First-principles data

In$_2$SeS, free-standing 2D crystal / HSE06 hybrid DFT (remark: doubtful) / conduction band minimum below the vacuum level 4.4 eV
FeCl$_3$, free-standing 2D crystal / GGA-PBE (remark: not the ground state) / conduction band minimum below the vacuum level 6.8 eV